With DFT (r2SCAN), we obtain for a neutral In-site vacancy (next to 2 As and 2 N) in orthorhombic In<sub>2</sub>Al<sub>2</sub>NAs<sub>3</sub> (Amm2, orthorhombic) (32-atom cell) an electronic DOS in a window of about ±0.4 eV centered on the Fermi energy of 0.323 states/eV per atom. Calculations on a neutral Ge-site vacancy (next to 2 C) in monoclinic Ge<sub>2</sub>C (P2<sub>1</sub>, monoclinic) (24-atom cell, Ge-rich) with SCAN+rVV10 (remark: doubtful: it includes the strain energy of another functional's geometry) yield a defect formation energy of 1.6 eV. With r²SCAN+SOC, we obtain for a P atom occupying a Ge lattice site (site 5 of 5) in monoclinic Ge<sub>5</sub>Si<sub>3</sub>C<sub>6</sub> (Cm, monoclinic) (1 in 20) (remark: doubtful: it includes the strain energy of another functional's geometry) a substitution energy E<sub>sub</sub> of 0.5 eV. Calculations on orthorhombic La<sub>2</sub>IrPd (Amm2, orthorhombic) with DFT (PBEsol) yield a calculated electronic band gap of 0.0 eV. Calculations on Al substituting for Mg in Mg2TiIn3S8 (R-3m) (1 in 4) with DFT (r2SCAN) (remark: doubtful: it includes the strain energy of another functional's geometry) yield a substitution energy E<sub>sub</sub> of 1.3 eV. Calculations on a neutral N interstitial in MgIn5Se8 (I-4m2) (28-atom cell) with DFT (PBEsol) (remark: doubtful: it relaxed to a cell whose proportions differ from the given one's by over 8%) yield an electronic DOS in a window of about ±0.4 eV centered on the Fermi energy of 0.136 states/eV per atom. Calculations on TaSiC2 (Cm) with DFT (PBEsol) yield an average volume per atom of 12 Å³ per atom. Calculations on tetragonal MgTiCu<sub>4</sub>In<sub>2</sub> (P4/mmm, tetragonal) with hybrid DFT (HSE06) yield an electronic DOS in a window of about ±0.4 eV centered on the Fermi energy of 0.278 states/eV per atom. With DFT-LDA, we obtain for a neutral Te-site vacancy (site 5 of 9) in triclinic Zn<sub>10</sub>STe<sub>9</sub> (P1, triclinic) (40-atom cell, from the pure elements) (remark: doubtful: it includes the strain energy of another functional's geometry) a defect formation energy of 3.4 eV. With rMS-RPBEl, we obtain for triclinic AuCoF<sub>6</sub> (P-1, triclinic) (remark: doubtful) a m<sub>e</sub>* of 3.24 m_e. Calculations on Nb substituting for Ti (site 2 of 3) in MgTi5Ni6 (C2/m) (1 in 10) with r²SCAN+rVV10 yield an electronic DOS in a window of about ±0.4 eV centered on the Fermi energy of 0.872 states/eV per atom. With HSEsol, we obtain for a (11-20)-oriented film of PdAgSn<sub>2</sub> (about 10 Å thick, with Sb for the outermost Sn) an electronic DOS in a window of about ±0.2 eV centered on the Fermi energy of 0.281 states/eV per atom. With r²SCAN+D3(BJ), we obtain for rhombohedral Sr<sub>3</sub>Zn<sub>3</sub>Si<sub>2</sub>Ge (R32, rhombohedral) an electronic DOS in a window of about ±0.4 eV centered on the Fermi energy of 0.304 states/eV per atom. With DFT-LDA, we obtain for a (1 1 0) slab of tetragonal CaY<sub>8</sub> (I4/mmm, tetragonal) (22.6 Å film) an electronic DOS in a window of about ±0.2 eV centered on the Fermi energy of 1.859 states/eV per atom. Calculations on a Si atom occupying a Bi lattice site in rhombohedral KLi<sub>6</sub>BiO<sub>6</sub> (R-3m, rhombohedral) (1 in 4) with DD-RSH-CAM yield a calculated largest energy gap near the Fermi level of 2.703 eV, a calculated energy separation between the highest filled and lowest empty states of 1.977 eV, a net magnetic moment of the simulation cell (spin only) of 1 Bohr magnetons and a highest spin magnetic moment among all atomic sites of 0.171 Bohr magnetons. With DFT (PBEsol), we obtain for a neutral Fe-site vacancy in rhombohedral CaLaFe<sub>2</sub>O<sub>6</sub> (R32, rhombohedral) (40-atom cell) (remark: doubtful) an electronic DOS in a window of about ±0.4 eV centered on the Fermi energy of 0.322 states/eV per atom and a spin polarisation in the vicinity of the Fermi level of -51.56 %. Measurements on NbC (cubic, Fm-3m) find a density of 7.82 g/cm³ (theoretical (fully dense)). Calculations on orthorhombic NbC (Amm2, orthorhombic) with DFT (r2SCAN) yield a calculated density of 7.513 g/cm^3, a mean NN distance of 2.273 Å and an average distance from C to its 6 nearest neighbors of 2.273 Å. With DFT (r2SCAN), we obtain for a (10-10) slab of hexagonal RhPdAs (P-62m, hexagonal) (11.1 Å film) a surface formation energy of 1.5 J m-2. With EAM (force field), we obtain for monoclinic Ni<sub>3</sub>PtPd<sub>3</sub>Al (C2/c, monoclinic) a bulk elastic modulus of 160 GPa. With DFT (PBEsol), we obtain for an Al atom occupying a Zn lattice site in monoclinic Rb<sub>2</sub>ZnAsH (P2<sub>1</sub>/m, monoclinic) (1 in 6) a net magnetic moment of the simulation cell (spin only) of 1 Bohr magnetons and a highest spin magnetic moment among all atomic sites of 0.045 Bohr magnetons. With DFT-LDA, we obtain for monoclinic Sr<sub>4</sub>SnPbS<sub>6</sub> (C2, monoclinic) an average volume per atom of 25 Å³ per atom. With DFT (r2SCAN), we obtain for a vanadium atom occupying a Ta lattice site in tetragonal Ta<sub>2</sub>Pd<sub>3</sub> (I4/mmm, tetragonal) (1 in 10) a substitution energy E<sub>sub</sub> of 0.2 eV. Calculations on cubic MnSnNi<sub>6</sub> (Fm-3m, cubic) with DFT (PBEsol) yield a bulk elastic modulus of 191 GPa. Calculations on monoclinic Li<sub>2</sub>PbO<sub>3</sub> (C2/c, monoclinic) with MACE-MPA-0 (machine-learned potential) yield a ΔE<sub>f</sub> of -1.6 eV per atom.